First-principles data

MoN2 (P-6m2), +0.75% biaxial strain in the (0001) plane by DFT (r2SCAN) -> strain energy per atom 1.965 meV per atom, half-trace of the in-plane stress tensor (compression negative) 4.847 GPa
triclinic BaAg2GeSSe3 (P1), +2% [100] uniaxial strain, lateral dimensions fixed by DFT (PBEsol) -> strain energy per atom 1.922 meV per atom, applied uniaxial stress (σ > 0 for tension) 1.187 GPa
bromellite (BeO), applied [1-100]–[11-20] shear of +4.5% by DFT (r2SCAN) -> strain energy per atom 7.283 meV per atom, shear stress component 7.569 GPa
monoclinic Sn2Ge2SSe3 (Pm), +3% isotropic strain within the (001) plane by rev-vdW-DF2 -> strain energy per atom 10.67 meV per atom, half-trace of the in-plane stress tensor (compression negative) 2.031 GPa
2H-CrS2, applied [11-20]–[0001] shear of +5.4% by rVV10 -> strain energy per atom 0.915 meV per atom, shear stress component 0.251 GPa
SrSi2-type BaSi2, -1.2% isotropic strain within the (001) plane by DFT (PBEsol) -> strain energy per atom 2.128 meV per atom, half-trace of the in-plane stress tensor (compression negative) -1.127 GPa
chalcopyrite-type ZnGeP2, (110) biaxial strain, ε_∥ = +1%, ε_⊥ = 0 by DFT (PBEsol) -> strain energy per atom 2.466 meV per atom, half-trace of the in-plane stress tensor (compression negative) 1.964 GPa
HfZrTiS6 (P3m1), +1.5% uniaxial strain along [11-20], other dimensions held by rVV10 -> strain energy per atom 1.821 meV per atom, applied uniaxial stress (σ > 0 for tension) 1.917 GPa
trigonal TiSi2C3 (P3m1), +0.5% isotropic strain within the (10-10) plane by PET-OMAD-S+D3(BJ) (machine-learned potential) -> strain energy per atom 0.745 meV per atom, half-trace of the in-plane stress tensor (compression negative) 2.188 GPa
orthorhombic K2Li2SnTe4 (Fmm2), +1.2% isotropic strain within the (001) plane by DFT (PBEsol) -> strain energy per atom 1.161 meV per atom, half-trace of the in-plane stress tensor (compression negative) 0.494 GPa
2H-SiC, -0.5% [11-20] uniaxial strain by PBEsol+D3 -> strain energy per atom 0.483 meV per atom, applied uniaxial stress (σ > 0 for tension) -2.421 GPa
4H-ZnS (P63mc), +1% uniaxial strain along [0001] by Stillinger-Weber (force field) -> strain energy per atom 0.385 meV per atom, applied uniaxial stress (σ > 0 for tension) 0.632 GPa
rhombohedral HgSc4As4Se (R3m), -1.5% [11-20] uniaxial strain by DFT (PBEsol) -> strain energy per atom 0.423 meV per atom, applied uniaxial stress (σ > 0 for tension) -0.337 GPa
MoAs2 (C2/m), +4.5% shear strain between [001] and [010] by PET-MAD-S 1.6 (machine-learned potential) -> strain energy per atom 8.984 meV per atom, shear stress component 3.688 GPa
trigonal In2Ga2As3Sb (P3m1), -1% isotropic strain within the (0001) plane by DFT (r2SCAN) -> strain energy per atom 2.129 meV per atom, half-trace of the in-plane stress tensor (compression negative) -1.277 GPa
orthorhombic GaAlN2 (Pmmn), (100) biaxial strain, ε_∥ = -3%, ε_⊥ = 0 by PET-OMat-S+D3(BJ) (machine-learned potential) -> strain energy per atom 35.21 meV per atom, half-trace of the in-plane stress tensor (compression negative) -21.95 GPa